In₄Li₃RbH₄ (space group #6) / DFT-PBEsol (remark: doubtful: the gap is so narrow that the bands may be inverted) / electron band mass: 0.04 m_0
AsPTe2S4 (space group P1) / DFT (LDA) (remark: doubtful) / electron band mass: 0.31 m_0
C22H14N2O2S (space group C2/c), +0.8% biaxial strain in the (100) plane / r2SCAN+D3(BJ) (remark: doubtful) / electron band mass: 3.90 m_0
Li₃PSe₄ (space group #31), -2.4% biaxial (010) strain at constant perpendicular cell length / HISS (remark: doubtful) / electron band mass: 0.69 m_0
C₁₀H₆Tl₂F₄N₄ (space group #12), pressure: 1 GPa / HSE06+D3(BJ) / electron band mass: 1.71 m_0
Cd₂SnPb₃S₆ (space group #164) / DFT-PBEsol (remark: doubtful) / electron band mass: 0.20 m_0
C₅H₈O₃S₂ (space group #14), pressure: 2 GPa / r2SCAN+D3(BJ) / electron band mass: 1.92 m_0
zincblende BeS (space group #216), -2% equibiaxial strain in (001) / DFT-PBEsol / electron band mass: 0.36 m_0
C₁₈H₁₀Cl₂ (space group #2) / r2SCAN+D3(BJ) (remark: doubtful: the cell isn't fully relaxed) / electron band mass: 4.39 m_0
C₁₀H₄F₂O₂Se (space group #62) / rVV10 / electron band mass: 2.28 m_0
NaYAg2Cl6 (space group R3), at 6 GPa / r2SCAN+rVV10 / electron band mass: 0.45 m_0
C₃₂H₂₂Br₂O₂ (space group #2), pressure: 2 GPa / r2SCAN+D3(BJ) (remark: doubtful: two programs disagree under rVV10) / electron band mass: 3.87 m_0
ZnLi₂Br₂I₂ (space group #1), uniaxially strained by +2% along [010] / DFT-PBEsol / electron band mass: 0.36 m_0
PdS₂Br₆ (space group #2) / HSEsol (remark: doubtful) / electron band mass: 1.31 m_0
BeCd3S4 (space group I-42m) / DFT-r2SCAN / electron band mass: 0.20 m_0
C₈H₆Te₂ (space group #14) / HSE06+D3 / electron band mass: 2.16 m_0